DFT results

crystal; symmetry; theory; remark; result
Ta2MoN5; C2; r²SCAN; -; formation energy -0.91 eV/atom
KScTeS; R3m, rhombohedral; r2SCAN+rVV10; -; net magnetic moment 0.00 μB/atom
CoMn2S3; I-42d, tetragonal; r2SCAN+rVV10; -; "density 3.71 g/cm³; energy above competing phases 12 meV/atom; cohesive energy 4.41 eV/atom"
AlSe (aluminum monoselenide); P63/mmc, hexagonal; r2SCAN+rVV10; -; calculated least direct gap 2.66 eV
HgZn3Se3S; R3m, rhombohedral; r²SCAN; -; "shear modulus 25 GPa; Young's modulus 66 GPa"
AcMnN2; I-42d, tetragonal; r²SCAN; the crystal is unstable; energy to give off N2 1.27 eV per molecule
Ta2MoFe6; P63/mmc, hexagonal; r²SCAN; -; bulk modulus 198 GPa
Ru2Ag3As5; Cmc21, orthorhombic; r2SCAN+rVV10; -; "density 8.67 g/cm³; energy above competing phases 54 meV/atom; cohesive energy 4.05 eV/atom; states at Fermi level 0.15 per eV per atom"
Y3CuO5; Pbam, orthorhombic; r²SCAN; -; calculated least direct gap 1.90 eV
Cs2Au2Sn; Fdd2, orthorhombic; mBJ; -; calculated excess of the least direct gap over the band gap in mBJ 0.09 eV
Sc6Zr2S9; P-31m; r2SCAN+rVV10; -; volume 18.3 Å³/atom
Cu2AuO3; C2; r²SCAN; -; "largest atomic moment 0.67 μB; magnetisation 0.00 T; size of the spin polarisation at Fermi level 0.00 %; lead of parallel spins over the best other order -23 meV per magnetic atom"